VFeCl<sub>6</sub>, nanosheet; revPBE; vacuum work function 6.33 eV
ZrTaSe<sub>4</sub>, nanosheet; PW91; vacuum work function 4.99 eV
NbSe<sub>2</sub> (niobium(IV) selenide), nanosheet; AM05; vacuum work function 5.53 eV
VNbS<sub>4</sub>, nanosheet; DFT-LDA; vacuum work function 6.24 eV
GeSc<sub>2</sub>Se<sub>2</sub>Te<sub>2</sub>, nanosheet; r2SCAN meta-GGA (remark: doubtful); vacuum work function 5.81 eV
NiSe (nickel monoselenide), nanosheet, under an in-plane biaxial strain of +4%; DFT-LDA; vacuum work function 4.69 eV
NbS2, sheet; DFT (PBEsol); vacuum work function 6.11 eV
ZrSnSe4, sheet; WC; vacuum work function 5.95 eV
CuO (copper monoxide), nanosheet; HSE06 hybrid DFT (remark: doubtful: this k-mesh is coarse for a metal); vacuum work function 4.92 eV
IrAsI, sheet, +1.5% biaxial strain in its plane; DFT (PBEsol) (remark: doubtful); vacuum work function 4.13 eV
Ta<sub>2</sub>PdS<sub>6</sub>, nanosheet, under an in-plane biaxial strain of +1%; DFT (PBE); vacuum work function 5.67 eV
Sn<sub>2</sub>SiTe<sub>4</sub>Se<sub>2</sub>, nanosheet; rSCAN; vacuum work function 5.34 eV
HfZrBi2Br2, sheet, +0.5% biaxial strain in its plane; DFT (PBE); vacuum work function 4.24 eV
CuSnO<sub>2</sub>, nanosheet, +2% uniaxial strain along the shortest lattice vector, other dimensions fixed; PBE+D3(BJ) (remark: doubtful); vacuum work function 4.98 eV
TiTe<sub>2</sub> (titanium(IV) telluride), nanosheet; DFT (PBEsol); vacuum work function 4.82 eV
NiPS3, sheet; DFT (PBEsol) (remark: not the ground state); vacuum work function 5.18 eV
C (carbon), nanosheet, under an in-plane biaxial strain of +4.8%; TPSS; vacuum work function 4.53 eV
niobium tungsten telluride NbWTe4, 2D form, uniaxially strained by +3% along a shortest lattice vector; DFT-LDA; vacuum work function 5.25 eV
NiO, sheet, -0.8% uniaxial strain in its plane, at right angles to a shortest lattice vector; DFT (PBE); vacuum work function 4.90 eV
HfNbS<sub>4</sub>, nanosheet, using the HfNbSe<sub>4</sub> cell parameters; WC; vacuum work function 5.53 eV
ZrSnS<sub>2</sub>Se<sub>2</sub>, nanosheet, under an in-plane biaxial strain of +1%; DFT (PBEsol); vacuum work function 6.20 eV
HfTaSe2Te2, sheet, +4% uniaxial strain along a shortest lattice vector, other dimensions held; DFT (PBE) (remark: doubtful); vacuum work function 4.44 eV
TaSnS<sub>4</sub>, nanosheet, using the TaSnSe<sub>4</sub> cell parameters; PW91; vacuum work function 5.64 eV
MoSnS4, sheet; r2SCAN meta-GGA; vacuum work function 5.94 eV
Cu2 Ga2 S1 Se1 Te2, ultrathin sheet; PBEsol+D3(BJ) (remark: doubtful); vacuum work function 4.60 eV
Ta<sub>3</sub>NbSe<sub>8</sub>, nanosheet; DFT (PBE); vacuum work function 4.82 eV
VTe<sub>2</sub> (vanadium(IV) telluride), nanosheet; DFT (PBEsol); vacuum work function 5.07 eV
Sn<sub>2</sub>HfTe<sub>4</sub>Se<sub>2</sub>, nanosheet; rSCAN; vacuum work function 5.49 eV
ScInNb<sub>2</sub>S<sub>4</sub>Se<sub>4</sub>, nanosheet; DFT (PBEsol); vacuum work function 5.62 eV
HfZrSe<sub>3</sub>Te, nanosheet; DFT (PBE) (remark: doubtful); vacuum work function 4.95 eV
SbVTe<sub>4</sub>, nanosheet, -1.5% in-plane uniaxial strain perpendicular to the shortest lattice vector; DFT (PBE); vacuum work function 5.01 eV
NiFePBr, nanosheet, ΔL/L<sub>0</sub> = +1.6% along the in-plane direction orthogonal to a shortest lattice vector, other dimensions clamped; DFT (PBEsol) (remark: doubtful); vacuum work function 4.78 eV